Computed values

Compound & Symmetry & System & Method & Remark & Result \\
\hline
amorphous InGaO_x (In/Ga = 1/5) & - & Ga atom (bonded to 4 O; 3.33 Å from the defect) (the higher in shift of 2 such) at an O vacancy (charge +2; the missing O was bonded to 3 Ga; nearest metals Ga at 2.0 Å, Ga at 2.1 Å, Ga at 2.5 Å, In at 3.0 Å and Ga at 3.3 Å) & DFT (r2SCAN) & not checked against measurements; a learned potential made the glass; without the cell's charged background, about 0.2 eV higher per unit of positive charge; with the core hole its sign may differ & initial-state Ga 1s binding-energy shift (relative to its element's mean in the defect-free film) 0.33 eV; initial-state Ga 1s binding-energy shift (relative to the same atom without the defect) 0.19 eV \\
pristine monoclinic HfO2(-111) & - & N atom (in C6H16NSi; bonded to 2 C and Si) of reacted SiH3(NiPr2) (split into C6H16NSi (on O) and H (on Hf)), adsorbate coverage of 0.76 per nm² & r2SCAN ΔSCF on r2SCAN+rVV10 geometries & its lab check passed, but had no case like this; other products may be lower & core-level N 1s binding energy (from the vacuum level of the adsorbate-free surface, calibrated to one measured line) 403.60 eV \\
gaseous Al(N(CH3)2)Cl2 & - & 10 Pa in 100 Pa N2 & unimolecular rate theory on ωB97M(2)//PBE0-D3(BJ) & the same calculation in ωB97M-V missed its lab check on main-group rates & log10 of the total one-step unimolecular decomposition rate in s⁻¹ (100 °C) -10.5; log10 of the total one-step unimolecular decomposition rate in s⁻¹ (200 °C) -5.4; log10 of the total one-step unimolecular decomposition rate in s⁻¹ (300 °C) -2.1; log10 of the total one-step unimolecular decomposition rate in s⁻¹ (400 °C) 0.2; temperature at which the total one-step unimolecular decomposition rate reaches 0.01 s⁻¹ 305 °C \\
third transition state in the aqueous cleavage of the Ge-Si bond of Ge(SiH3)(OH)2-SiH3 (a cluster model of SiGe) by F⁻ & - & 1 further explicit water, etchant at 1 mol/L, associative path; at this point: H transfer & B3LYP-D4/C-PCM & - & Ge-Si distance (bond to the leaving group) 4.070 Å; magnitude of the imaginary frequency 1139 cm-1 \\
amorphous InGaZnO4 & - & O atom (of a hydroxyl; neighbours Ga at 1.89 Å (which has 4 O), Zn at 2.03 Å (4 O); H at 0.984 Å; 0.98 Å from the defect) at interstitial H (charge +1; as a hydroxyl; nearest metals Ga at 2.3 Å, Ga at 2.4 Å, Zn at 2.6 Å, Zn at 2.6 Å and Ga at 2.9 Å), spectrum broadened by 1 eV, photon energies calibrated using the experimental ZnO peak & r2SCAN with half a core hole & such values missed their lab check; a learned potential made the glass & onset of the O K-edge absorption (where the cross-section reaches 0.25 Mb) 534.14 eV; centroid of the O K-edge absorption (over 528 to 548 eV) 540.19 eV; peak energy of the O K-edge absorption (1st of 3 peaks) 536.9 eV; peak energy of the O K-edge absorption (2nd of 3 peaks) 539.2 eV; peak energy of the O K-edge absorption (3rd of 3 peaks) 546.4 eV \\
gaseous NsBu2 & - & name: di-sec-butylaminyl radical & binary-encounter-Bethe (BEB) theory on Hartree-Fock orbitals with an ωB97M-V threshold & not checked against measurements & total electron-impact ionization cross section at 10 eV 0.118 Å²; total electron-impact ionization cross section at 12 eV 0.357 Å²; total electron-impact ionization cross section at 15 eV 1.91 Å²; total electron-impact ionization cross section at 20 eV 6.75 Å²; total electron-impact ionization cross section at 30 eV 14.3 Å²; total electron-impact ionization cross section at 50 eV 21.0 Å² \\
gaseous C6F5 & - & name: pentafluorophenyl radical & binary-encounter-Bethe (BEB) theory on Hartree-Fock orbitals with an ωB97M-V threshold & not checked against measurements; its ionization threshold is unsure & total electron-impact ionization cross section at 10 eV 0.000655 Å²; total electron-impact ionization cross section at 12 eV 0.332 Å²; total electron-impact ionization cross section at 15 eV 0.931 Å²; total electron-impact ionization cross section at 20 eV 2.22 Å²; total electron-impact ionization cross section at 30 eV 5.84 Å²; total electron-impact ionization cross section at 50 eV 10.3 Å² \\
CH2CN(ads) on CoSi(100) with Co/Si termination & - & - & rev-vdW-DF2 & - & net Bader charge on the adsorbate -0.45 e; work function change on adsorption (one adsorbate per 1.17 nm²) -0.09 eV; highest harmonic wavenumber of the adsorbate 3025 cm-1 \\
gas-phase dissociative ionization e⁻ + CoCl2(SMe2) → CoCl(SMe2) + Cl⁺ + 2 e⁻ & - & - & PBE0-D3(BJ)//ωB97X-D3(BJ) & not checked against measurements & thermochemical threshold energy at 0 K 16.67 eV \\
wurtzite InN & P63mc & Mg on In's site, charge -1, no free-carrier scattering, 1e20 defects/cm³, averaged over directions & PBEsol (partly with r2SCAN force constants) + T-matrix and Boltzmann transport & the same calculation in r2SCAN missed its lab check on dopants that give free carriers; the defect's scattering is probably a little low; the host's gap nearly or wholly closes in this functional & lattice thermal conductivity at 300 K (with only the defect's force-constant change) 93.3 W/(m K) \\
the reaction OH* → H* + O* on Al-terminated RuAl(100) precovered with 20.5 O per nm² & - & 1.07 nm² cell & harmonic transition-state theory on r2SCAN+rVV10//rev-vdW-DF2 & the same calculation in rev-vdW-DF2 missed its lab check on clean surfaces' barriers; the surface itself rearranges; the layer rearranges into a higher form than its reference, and a lower one may exist; an adsorbed state may be short-lived; the layer has a lower arrangement that the search missed; the barrier may be too high, as the path starts above the reactants' lowest state; the saddle has no imaginary mode on a rigid slab; may include a further rebuilding of the surface & log10 of the forward rate constant in s⁻¹ (200 °C) -16.7; log10 of the forward rate constant in s⁻¹ (300 °C) -11.5; log10 of the forward rate constant in s⁻¹ (400 °C) -7.8 \\
In-Ga-Zn oxide (amorphous, 5:1:3 metal atomic ratio) & - & In atom (bonded to 6 O; 3.40 Å from the defect) at interstitial H (charge -1; as H on metal; nearest metals In at 1.8 Å, In at 2.3 Å, In at 2.4 Å, Zn at 2.7 Å and In at 3.4 Å) & DFT (r2SCAN) & such values missed their lab check, which had only other elements; a learned potential made the glass; usually not the lowest form at this charge; includes a lasting rearrangement of the glass & quadrupole coupling C_Q of ¹¹⁵In -147 MHz; field-gradient asymmetry η 0.82 \\